DFT results

| formula | symmetry | system | method | remark | formation energy [eV/atom] |
|---|---|---|---|---|---|
| Sc5AlN6 | No. 12 | - | PBEsol | doubtful: it includes the strain energy of another functional's geometry | -1.90 |
| RuPtGeSi | No. 4 | - | revPBE | doubtful: it includes the strain energy of another functional's geometry | -0.33 |
| TiZr2N3 | P-3m1 | - | MACE-MPA-0 (machine-learned potential) | - | -1.71 |
| AgGaSbCl | No. 160 | - | PBE+rVV10L | doubtful: it includes the strain energy of another functional's geometry | -0.29 |
| Y2TaNbO8 | C2 | - | PBEsol | - | -3.33 |
| MgZnSi2O6 | No. 146 | - | PBE | - | -2.33 |
| MgZn3Sn2Si2O12 | R3 | - | MACE-MPA-0+D3(BJ) (machine-learned potential) | - | -2.17 |
| TaNbAsP | No. 44 | - | PET-OMAD-S (machine-learned potential) | - | -0.87 |
| RhCuAl4 | No. 97 | - | PBE | doubtful: it includes the strain energy of another functional's geometry | -0.40 |
| Ag9Ga2Sn | No. 164 | - | r2SCAN | - | 0.04 |
| GeSb2SeTe3 | R3m | sheet, 1 layer | LAK | doubtful: it includes the strain energy of another functional's geometry | -0.03 |
| Sb2Se2Te | No. 160 | - | PBE+D3(BJ) | - | -0.23 |